DFT results

Ba3TaNbCrO9 (space group P3m1, trigonal) by PBEsol (remark: doubtful: the cell and its end members may not have kept one structure) -> energy of mixing from Ba3Ta2CrO9 and Ba3Nb2CrO9 in the P-3m1 structure -2.170 meV/atom